Simulation summary

| Crystal | Space group | Case | Functional | Result |
|---|---|---|---|---|
| Ta16Au3C8Sb3 | Imm2 | - | DFT-r2SCAN | shear modulus of elasticity 91 GPa; elastic modulus (E) 238 GPa |
| Li16Zn8Al16Se37S2 | P1 | - | r2SCAN+rVV10 | mass density 3.76 g/cm³; energy relative to competing phases 37 meV atom⁻¹; crystal binding energy relative to isolated atoms 3.73 eV/atom |
| Zn15Pb2Ge13Si2As32 | P-4 | - | DFT-HSE06 | atomic volume 23.5 Å^3/atom |
| LaRh2P2 | P4/nmm | (101) surface | DFT-r2SCAN | vacuum work function 4.31 eV |